Calculations on AsH3 over a complete fcc-hollow H adlayer on Ru(0001) (non-dissociative adsorption, θ = 0.99 nm⁻²) with rev-vdW-DF2 yield a minimum As-Ru distance between adsorbate As and surface Ru of 2.58 Å.